Simulation summary

cubic AgPd3 (Pm-3m) was studied in GGA-PBEsol (remark: doubtful), where its alloy formation energy referenced to the Fm-3m phases of silver and palladium equals -12.89 meV atom⁻¹.
L10 AgPd (P4/mmm) was studied in EAM (force field), where its alloy formation energy referenced to the Fm-3m phases of silver and palladium equals 76.51 meV atom⁻¹.